PBEsol predicts that BaSrTi2O6 in P4/mmm (-0.5% uniaxial strain along [001]) has an energy relative to the unstrained cell of 0.284 meV/atom and a uniaxial stress, positive in tension of -1.413 GPa. PET-OMat-S (machine-learned potential) gives Ti2Ni2GeSi in P21/m (+0.5% biaxial strain in the (010) plane) an energy relative to the unstrained cell of 0.432 meV/atom and a mean in-plane stress, positive in tension of 1.034 GPa. Tersoff (force field) predicts that SiGe in Iba2 (+3.6% biaxial strain in the (001) plane) has an energy relative to the unstrained cell of 21.65 meV/atom and a mean in-plane stress, positive in tension of 4.800 GPa. PET-OMAD-S+D3(BJ) (machine-learned potential) gives In9Ga3Se6TeS5 in P31m, trigonal ((0001) in-plane biaxial strain of -3%, no out-of-plane cell relaxation) an energy relative to the unstrained cell of 15.61 meV/atom and a mean in-plane stress, positive in tension of -3.485 GPa. PET-MAD-S 1.6 (machine-learned potential) gives CsKNO8I in I-4m2, tetragonal (under uniaxial strain of -1.2% in the [110] direction) an energy relative to the unstrained cell of 0.102 meV/atom and a uniaxial stress, positive in tension of -0.210 GPa. LDA predicts that Pb4SeTe3 in R-3m, rhombohedral ((0001) in-plane biaxial strain of +2.4%, no out-of-plane cell relaxation) has an energy relative to the unstrained cell of 11.90 meV/atom and a mean in-plane stress, positive in tension of 2.440 GPa. GFN1-xTB (tight binding) predicts that B3N2P in Imm2, orthorhombic (under uniaxial strain of -1.6% in the [100] direction) has an energy relative to the unstrained cell of 3.502 meV/atom and a uniaxial stress, positive in tension of -9.129 GPa. Stillinger-Weber (force field) predicts that an atomically thin sheet of tungsten telluride (WTe2) (biaxially strained in plane by +1.6%) has an energy relative to the unstrained cell of 5.913 meV/atom and a mean in-plane stress, positive in tension of 1.556 N/m. SevenNet-0 (machine-learned potential) gives Ruddlesden–Popper KLaTiO4 ((001) in-plane biaxial strain of +1.6%, no out-of-plane cell relaxation) an energy relative to the unstrained cell of 4.775 meV/atom and a mean in-plane stress, positive in tension of 3.122 GPa. PET-MAD-S 1.6 (machine-learned potential) gives rock-salt CaTe (under uniaxial strain of +2% in the [001] direction) an energy relative to the unstrained cell of 3.188 meV/atom and a uniaxial stress, positive in tension of 1.503 GPa. MACE-MPA-0 (machine-learned potential) predicts that indium aluminum oxide (InAl3O6) in R3, rhombohedral ((0001) in-plane biaxial strain of +2.4%, no out-of-plane cell relaxation) has an energy relative to the unstrained cell of 17.75 meV/atom and a mean in-plane stress, positive in tension of 11.46 GPa. LDA gives rhombohedral Bi (shear strain of +1.5% between the [1-100] and [0001] directions) an energy relative to the unstrained cell of 0.382 meV/atom and a shear stress of 0.289 GPa. PBEsol predicts that ScAlN2 in P-3m1 (+5.4% shear strain between [1-100] and [0001]) has an energy relative to the unstrained cell of 14.52 meV/atom and a shear stress of 8.800 GPa. PET-OMat-S (machine-learned potential) gives TiW intermetallic in Cmmm, orthorhombic ((001) plane strained biaxially by -2%) an energy relative to the unstrained cell of 9.690 meV/atom and a mean in-plane stress, positive in tension of -5.102 GPa. PET-OMat-S (machine-learned potential) predicts that titanium tungsten silicide (TiWSi4) in Amm2, orthorhombic ((001) in-plane biaxial strain of -3.6%, no out-of-plane cell relaxation) has an energy relative to the unstrained cell of 47.83 meV/atom and a mean in-plane stress, positive in tension of -16.39 GPa. PET-OMAD-S (machine-learned potential) gives ZrCuSiAs in P4/nmm, tetragonal ((001) plane strained biaxially by -1%) an energy relative to the unstrained cell of 2.257 meV/atom and a mean in-plane stress, positive in tension of -2.344 GPa. PET-OMat-S (machine-learned potential) gives GeSiN2O in Cm, monoclinic ((001) plane strained biaxially by +3%) an energy relative to the unstrained cell of 20.04 meV/atom and a mean in-plane stress, positive in tension of 8.091 GPa. SevenNet-0+D3(BJ) (machine-learned potential) gives sodium magnesium arsenide (NaMgAs) in P4/nmm, tetragonal ((001) in-plane biaxial strain of +2.4%, no out-of-plane cell relaxation) an energy relative to the unstrained cell of 5.858 meV/atom and a mean in-plane stress, positive in tension of 1.693 GPa. PET-OMat-S (machine-learned potential) gives CoNiO2 in R-3m (+1.5% uniaxial strain along [0001]) an energy relative to the unstrained cell of 1.394 meV/atom and a uniaxial stress, positive in tension of 3.132 GPa. PET-OMat-S (machine-learned potential) gives MnPtCo6 intermetallic in P4/mmm, tetragonal (shear strain of +3.38% between the [001] and [100] directions) (remark: not the ground state) an energy relative to the unstrained cell of 4.960 meV/atom and a shear stress of 3.987 GPa. LDA gives SiPBr in Ima2, orthorhombic (under uniaxial strain of +3% in the [001] direction) (remark: doubtful: it relaxed to a cell whose proportions differ from the given one's by over 8%) an energy relative to the unstrained cell of 0.958 meV/atom and a uniaxial stress, positive in tension of 0.429 GPa. LAK gives SrHF in F-43m (-0.75% biaxial strain in the (001) plane) an energy relative to the unstrained cell of 0.845 meV/atom and a mean in-plane stress, positive in tension of -0.863 GPa. PBEsol predicts that Ti2Pt2GeSi in Pmn21, orthorhombic (+1% strain along the [010] axis, no transverse cell relaxation) has an energy relative to the unstrained cell of 1.157 meV/atom and a uniaxial stress, positive in tension of 2.686 GPa. Stillinger-Weber (force field) predicts that Zn2SSe in P3m1 (-4.5% biaxial strain in the (0001) plane) has an energy relative to the unstrained cell of 47.72 meV/atom and a mean in-plane stress, positive in tension of -9.690 GPa.